r2SCAN meta-GGA predicts that intermetallic Sc6NiGa3 (P21/m) has an energy of formation of -0.49 eV/atom.

r2SCAN+rVV10 predicts that CdSb2 (cadmium antimonide) (P-3m1) has an energy of formation of 0.05 eV/atom.

r2SCAN meta-GGA predicts that intermetallic ScZr2Ti2 (P4/mbm) has an energy of formation of 0.08 eV/atom.

r2SCAN+U predicts that CrPuO3 (chromium plutonium oxide) (Pnma) has an energy of formation of -3.02 eV/atom.

r2SCAN meta-GGA predicts that Pd6ZnSb (palladium zinc antimonide) (P4/mmm) has an energy of formation of -0.37 eV/atom.

r2SCAN meta-GGA predicts that Sr3ZrTi2O9 (strontium zirconium titanium oxide) (P-3m1) has an energy of formation of -3.48 eV/atom.

r2SCAN+U gives Ca4Mn2Al2O11 (calcium manganese aluminum oxide) (Fmmm) an energy of formation of -2.91 eV/atom.

r2SCAN meta-GGA gives Ba4ZnPu3O12 (barium zinc plutonium oxide) (P-1) an energy of formation of -3.03 eV/atom.